Calculated properties

compound, space group, case, method, remark, result
a-HfO2 slab with 6.7 surface OH per nm², -, "inhibitor layer of chlorotrimethylsilane (bound by SiMe3Cl + H* → SiC3H9* + HCl), 1.19 nm² cell, 0.8 molecules per nm²", r²SCAN+rVV10, one patch of a glass that a learned potential made, fraction of the surface covered by the molecules' van der Waals spheres 0.26; diameter of the widest opening 8.7 Å; mean height of the molecules' top atoms above the surface 3.0 Å
"Si(NH2)2(OH)-NHSiH3 + H3O⁺ acid hydrolysis reaction in water (Si–N cleavage, silicon nitride cluster model)", -, "no further explicit waters, etchant at 1 mol/L, associative path", ωB97M-V/SMD//B3LYP-D4, "this method missed its lab check; probably overstates the barrier, as another protonated group would leave first; with so few waters the separated reactants lie too high, so the etchant seems too reactive; ωB97M-V's Si-N barriers are far below those from measured etch rates", gas-phase electronic part of the Gibbs energy barrier at 25 °C 128.6 kJ/mol; continuum solvation part of the Gibbs energy barrier at 25 °C 7.9 kJ/mol; zero-point part of the Gibbs energy barrier at 25 °C -14.6 kJ/mol; thermal enthalpy part of the Gibbs energy barrier at 25 °C -2.1 kJ/mol; entropic (-TΔS) part of the Gibbs energy barrier at 25 °C 4.2 kJ/mol
Σ7 (321)[-111] symmetric tilt grain boundary in rock-salt TiN, -, -, RPBE, not checked against measurements, grain boundary energy 2.130 J/m²
low quartz (silica), -, "Si self-interstitial (Si_i), charge +1, spin 1/2, about C1 symmetry", PBEsol on HSE06 geometries, the state is in doubt, net spin on all the O atoms 0.30 electrons; net spin on all the Si atoms 0.70 electrons
amorphous InGaZnO4 (cooled at 270 K/ps), -, "O atom (bonded to 2 In and 1 Ga; 3.53 Å from the defect) at interstitial H (charge +1; as a hydroxyl; nearest metals Ga at 2.3 Å, In at 2.5 Å, Ga at 2.5 Å, Zn at 2.6 Å and Ga at 2.7 Å)", HSE06 on r²SCAN geometries, such values missed their lab check; a learned potential made the glass, quadrupole coupling C_Q of ¹⁷O 5.94 MHz
adsorbed BH on Co(0001), -, -, rev-vdW-DF2, -, net Bader charge on the adsorbate -0.08 e; work function change on adsorption (one adsorbate per 0.85 nm²) 0.07 eV; highest harmonic wavenumber of the adsorbate 2527 cm-1
"O-vacancy complex with 2 N in place of 2 neighboring O, near the interface between amorphous SiO2 and the amorphous InGaZnO4 beneath it", -, 1.2 Å into the amorphous InGaZnO4 from interface 2, r²SCAN, one site in one model; shallow levels aren't counted, stable charge with the Fermi level at the VBM of amorphous InGaZnO4 1 e; stable charge with the Fermi level at the CBM of amorphous InGaZnO4 0.00 e
"gaseous N,N'-dimethyl-2,4-pentanediimine (enamine) (Hnacnac)", -, "C atom (bonded to 3 H and C; C-C 1.50 Å), isolated molecule", RPBE ΔSCF on r²SCAN+rVV10 geometries, -, "core-level C 1s binding energy (from the vacuum level, calibrated to one measured line) 290.62 eV; core-level C 1s binding-energy shift (relative to C bonded to 4 H in gaseous CH4) -0.22 eV"
"Si(111), with one CH3 on each top Si atom", -, "recoil ejection of Si(CH3) from the surface, kick along the outward normal to the group Si(CH3) as a whole, which has 3 Si-Si bonds to the surface and whose Si lies 2.30 Å below the highest atom, 1.15 nm² cell at 0 K", r²SCAN, -, mean length of its Si-Si bonds to the surface (before the kick) 2.36 Å; Si-C bond length within the group (before the kick) 1.90 Å; mean C-H bond length within the group (before the kick) 1.09 Å; total Bader charge of the group (before the kick) -0.07 e
ordered Hf0.5Zr0.5O2, Pc, "Zr-site La (LaZr), polar orthorhombic phase, Hf and Zr in alternate (001) planes, charge +2, spin 3/2, about C1 symmetry, nucleus: O with 2 Zr at 2.16 to 2.20 Å, 1 Hf at 2.25 Å and 1 O at 2.30 Å, with the most spin", DD-PBE0 on HSE06 geometries, "a lower, rearranged state exists; the ground state is unsure; the defect's images may have set the spin's place", isotropic ¹⁷O hyperfine coupling a -17.3 MHz; axial ¹⁷O hyperfine coupling b (A∥ = a + 2b) -30.9 MHz; quadrupole coupling eQVzz/h of ¹⁷O -9.07 MHz; net spin on the atom (in its Voronoi cell) 0.601 electrons
oxygen vacancy near the a-Al2O3/a-InGaZnO4 interface, -, "2.4 Å into the amorphous InGaZnO4 from interface 1, total charge +1, reaction: H in the O vacancy → the vacancy + H on a nearby anion", r²SCAN + transition-state theory with a kT/h prefactor, one path at one site in one model; the reactants have a lower arrangement; not checked against measurements, log10 of the zero-point-corrected forward rate per second (at 125 °C) -1.3; log10 of the zero-point-corrected forward rate per second (at 400 °C) 4.7
wurtzite-structure GaN containing 8.33 at.% calcium and 8.33 at.% zirconium relative to total cations, -, "(0001) film at 0% biaxial strain, one quasi-random Ga40Ca4Zr4N48 cell, single domain", r²SCAN+rVV10, not checked against measurements, elastic constant C11 296 GPa; elastic constant C12 134 GPa; elastic constant C13 110 GPa; elastic constant C33 296 GPa; elastic constant C44 78 GPa
reaction Mo((CH3)3CN)2(N(CH3)2)2* + O* → Mo((CH3)3CN)2(CH3NCH2)(N(CH3)2)* + OH* on Mo(111), -, -, RPBE//rev-vdW-DF2, -, activation barrier from the separately adsorbed reactants 0.48 eV
gas-phase oxidative addition Ir(MeCp) + NH3 → IrH(MeCp)(NH2), -, -, r²SCAN-D4//ωB97X-D3(BJ), the same calculation in ωB97M-V missed its lab check on activation energies; strong spin-orbit coupling is left out, "activation enthalpy at 298 K (from separated reactants, singlet path) -86.3 kJ/mol"
SiMe4 adsorbed on bare NiAl(110), -, "coverage 1.08 per nm², intact", rev-vdW-DF2, the same calculation in r2SCAN+rVV10 missed its lab check, adsorption energy (negative if bound) -0.34 eV
amorphous GaZnO_x (Ga/Zn = 5/1), -, "O vacancy holding one H (charge 0; as H on metal; the missing O was bonded to 3 Ga; nearest metals Ga at 1.6 Å, Ga at 1.7 Å, Ga at 1.9 Å, Zn at 3.2 Å and Ga at 3.3 Å)", LAK on r²SCAN geometries, not checked against measurements; a learned potential made the glass; this form is never the stable one in HSE06, "standard deviation of the whole ESR pattern from In, Ga and H hyperfine splittings 72.8 mT; standard deviation of the whole ESR pattern from In, Ga and H hyperfine splittings (without the nucleus that adds most) 27.5 mT; participation ratio of the spin (as a share of a cell of about 170 atoms) 0.044"
gaseous TaCl4(OtBu), -, -, PBE0-D3(BJ), -, shortest Ta-Cl distance (centre to ligand) 2.299 Å; longest Ta-Cl distance (centre to ligand) 2.344 Å; Ta-O distance (centre to ligand) 1.794 Å; intrinsic atomic orbital charge on the central Ta 1.44 e; Bader charge on the central Ta 2.72 e
amorphous In-Ga-Zn-O (In:Ga:Zn = 5:1:3), -, "In atom (bonded to 6 O; 3.96 Å from the defect) at an O vacancy holding one H (charge +1; as H on metal; the missing O was bonded to 3 In and 1 Zn; nearest metals Zn at 1.8 Å, In at 2.2 Å, In at 2.3 Å, In at 2.5 Å and In at 3.6 Å)", r²SCAN, "not checked against measurements; a learned potential made the glass; without the cell's charged background, about 0.2 eV higher per unit of positive charge; with the core hole its sign may differ", initial-state In 1s binding-energy shift (relative to its element's mean in the defect-free film) 0.40 eV; initial-state In 1s binding-energy shift (relative to the same atom without the defect) 0.38 eV
reaction Ru(C2H5)Cp(CO)2* + H* → RuCp(CO)2* + C2H6* on Ru(0001), -, -, rev-vdW-DF2, this method puts whole depositions too far uphill, reaction energy (each species adsorbed separately) -0.83 eV
amorphous Si3N4 with surface densities of 4.3 NH2 and 4.3 NH per nm², -, "reaction Mo(CO)6 → MoC6O6(NH2)* (in which the surface's Si-N bond parts, with what it took from the surface in brackets) at a full inhibitor layer of hexafluoroacetylacetone (enol) (bound by Hhfac + NH2* → C5HO2F6* + NH3; 1.7 per nm²), 1.16 nm² cell, gas at 10 Pa", transition-state theory on HSE06-D3(BJ)//r²SCAN+rVV10, not checked against measurements; its edge-sharing tetrahedra may be unusually reactive; one patch of a glass that a learned potential made; the slab has a lower form; with estimated vibrations, log10 of the rate constant of the reaction from the adsorbed state in s⁻¹ (250 °C) -3.8
zincblende gallium arsenide, F-43m, "Ga-site Pt (PtGa), net spin 2 μB at charge +1 and 3 μB at charge 0", HISS, the spin is unsure; such values missed their lab check, emission width at 0 K (electron capture at charge +1) 0.11 eV
amorphous Ga-Zn oxide (Ga:Zn = 1:1), -, "Ga atom (bonded to 4 O; 2.48 Å from the defect) at interstitial H (charge -1; as a hydroxyl; nearest metals Ga at 2.5 Å, Ga at 2.5 Å, Zn at 2.5 Å, Zn at 2.6 Å and Zn at 2.8 Å)", LAK on r²SCAN geometries, "such values missed their lab check; a learned potential made the glass; metals trap two of the electrons, and in HSE06 such forms are almost never as stable as charge +1", quadrupole coupling C_Q of ⁷¹Ga -18.4 MHz
the aqueous cleavage of the Si-N bond of Si(OH)3-NHSi(CH3)3 (a cluster model of SiCN) by F⁻, -, "3 further explicit waters, etchant at 1 mol/L, an alternative to the lowest path found, associative path", r²SCAN-D4/SMD//B3LYP-D4, this method missed its lab check; ωB97M-V's Si-N barriers are far below those from measured etch rates, Gibbs energy barrier at 25 °C (largest rise from the reactants or any minimum reached first) 71.2 kJ/mol
an intermediate of the gas-phase ligand exchange MoOCl3 + AlH(CH3)2 → MoH(O)Cl2 + Al(CH3)2Cl, -, "doublet, with both the old and the new bonds", PW6B95-D3(BJ)//ωB97X-D3(BJ), not checked against measurements, enthalpy at 298 K relative to the separated reactants -162.5 kJ/mol
P21/c phase of Hf0.5Zr0.5O2, -, "clamped to the polar phase's (011) plane at -3% biaxial strain, in its own lowest orientation, one quasi-random Hf16Zr16O64 cell", r²SCAN, not checked against measurements, "mean static permittivity (at fixed strain) 20.0; static permittivity normal to the film (at fixed strain, with its long axis at about 45° to the film's normal, its twofold axis in the film's plane and the normal within its acute angle) 18.2; mean optical permittivity 4.69; lowest principal static permittivity (at fixed strain) 16.1; middle principal static permittivity (at fixed strain) 20.1; highest principal static permittivity (at fixed strain) 24.0"
Al-substituted m-phase Hf0.5Zr0.5O2 (P21/c) with an Al cation fraction of 18.8% and a compensating O-vacancy fraction of 4.69%, -, "stress-free, one quasi-random Hf13Zr13Al6O61 cell", DFT-LDA, not checked against measurements, computed band gap (counting any defect levels) 3.80 eV
dissociative electron attachment to gas-phase ZrCl(OH)3 forming OH⁻ and ZrCl(OH)2, -, -, PBE0-D3(BJ)//ωB97X-D3(BJ), not checked against measurements, thermochemical threshold energy at 0 K 3.66 eV
amorphous In-Ga-Zn-O (In:Ga:Zn = 3:1:1), -, "In atom (neighbours O at 2.12, 2.30, 2.30, 2.35 and 2.35 Å; H at 1.74 Å; nearest metal In at 3.01 Å; 1.74 Å from the defect) at interstitial H (charge -1; as H on metal; nearest metals In at 1.7 Å, In at 2.1 Å, In at 3.1 Å, In at 3.5 Å and Ga at 4.0 Å)", LAK ΔSCF on r²SCAN geometries, "not checked against measurements; a learned potential made the glass; usually not the lowest form at this charge; includes a lasting rearrangement of the glass; without the cell's charged background, about 0.2 eV higher per unit of positive charge", core-level In 3d binding-energy shift (relative to its element's mean in the defect-free film) 0.04 eV
parallel bilayer of BN midway between Ab Bc and Ab Ca stacking, -, "under a vertical pressure of 2 GPa, sites lettered from the bottom, anions in capitals", DFT-LDA, not checked against measurements, energy (enthalpy) relative to Ab Bc stacking 7.58 meV per unit cell; interlayer spacing between the facing atomic planes 3.106 Å
C (carbon), Fd-3m, "substitutional Ru (RuC), net spin 0 μB at charge 0 and 1 μB at charge -1", r²SCAN, "one charge would lose its carrier to a band; the carrier changes its orbital on the way; such barriers missed their lab check, and real ones can be far lower", classical capture barrier from the configuration-coordinate curves (electron capture at charge 0) 0.08 eV; Marcus capture barrier (electron capture at charge 0) 0.08 eV
Hf/N-terminated HfN(100) with adsorbed CH3CHCH, -, -, rev-vdW-DF2, this method missed its lab check; the program warned about an electronic state, formation energy (against CH4(g) and H2(g)) 2.43 eV
gas-phase reaction SnH3(SMe) → SnH3 + SMe, -, -, ωB97M-V//PBE0-D3(BJ), not checked against measurements, bond dissociation enthalpy at 298 K 281.3 kJ/mol; Gibbs energy of reaction at 298 K and 1 bar 237 kJ/mol; Gibbs energy of reaction at 500 K and 1 bar 206 kJ/mol; Gibbs energy of reaction at 700 K and 1 bar 176 kJ/mol